Computed values

Q: What does rev-vdW-DF2 give for Li3(O2)F (R-3c)?
A: The volume is 8.4 Å3/atom.